Computed values

GGA-PBEsol predicts that AgCuCdSnSe3S (P1) has a Hill-averaged shear modulus GH of 17.96 GPa, a VRH Young's modulus of 48.97 GPa, a frequency of the highest optical mode at Γ in the computed cell of 294.0 cm-1, an AgCuCdSnSe4–AgCuCdSnS4 mixing energy (I-4 endmembers as reference) of 1.164 meV per atom, a polycrystalline Poisson's ratio ν (Hill average) of 0.363 and a vL (polycrystal) of 3.845 km s⁻¹.